Simulation summary

compound & system & theory & remark & Ea from the adsorbed state [eV] & ETS relative to separated reactants [eV] & reverse barrier from the adsorbed products [eV] & overall kinetic barrier for reaction and desorption (largest cumulative climb between any state and a later one) [eV] \\
\hline
hydroxylated α-cristobalite SiO2(101) with 4.9 single silanols per nm² & reaction Hf-O-H* + SiMe3(NMe2) → Hf-O-SiMe3* + HNMe2 (next cycle's ligand exchange; following O-H* + HfCl4 → O-HfCl3* + HCl and then O-HfCl3* + H2O → O-HfCl2(OH)* + HCl and then O-HfCl2(OH)* + H2O → O-HfCl(OH)2* + HCl and then O-HfCl(OH)2* + H2O → O-Hf(OH)3* + HCl; the grafted Hf is bonded to one O and one OH of the surface), 1.63 nm² cell & HSE06-D3(BJ)//r2SCAN+rVV10 & r2SCAN+rVV10 missed its lab check on barriers; the barrier may be largely the molecule's release from another site & 0.63 & -0.26 & 1.11 & 0.63 \\